First-principles data

1. Ba4O10Zr3 in I4/mmm, tetragonal, at a pressure of 8 GPa: GAM theoretical smallest direct gap 3.467 eV
2. Al2TaNbO8 in Pnc2, at 12 GPa: PBE0@PBE theoretical smallest direct gap 5.839 eV
3. C2H6Se6 in P21/c, monoclinic: PBE0 theoretical smallest direct gap 2.070 eV
4. BCl5GeH3NSi in P21/m, monoclinic, at a pressure of 3 GPa: HSE06+D3 theoretical smallest direct gap 6.280 eV
5. CsAgC2 in P42/mmc: evGW0@r²SCAN theoretical smallest direct gap 4.455 eV
6. CdPbSnTe3 in P3m1, trigonal, (0001) in-plane biaxial strain of +2.4%: HSEsol theoretical smallest direct gap 0.832 eV
7. C13H6F4O4Te in P212121, orthorhombic: DD-RSH-CAM theoretical smallest direct gap 4.661 eV
8. Ba2O2S2Sn in P21/m, monoclinic: HSEsol theoretical smallest direct gap 3.405 eV, median energy of the optical transitions 7.733 eV
9. Zn5HgSe3Te3 in P3m1, at 1 GPa: HSE12 theoretical smallest direct gap 1.565 eV, median energy of the optical transitions 5.879 eV
10. C8H4N2O2 in P21/c, monoclinic: GW (G₀W₀@r²SCAN) theoretical smallest direct gap 5.728 eV
11. orthorhombic calcium chloride in Pnnm, orthorhombic: GW (G₀W₀@PBE) theoretical smallest direct gap 8.664 eV; vs expt.: band gap 10.5 eV (single crystal, XPS and quantum yield)
12. PbZnTe2 in P3m1, on the lattice of HgZnTe2: EV93 (remark: doubtful: the gap is so narrow that the bands may be crossed or inverted) theoretical smallest direct gap 0.812 eV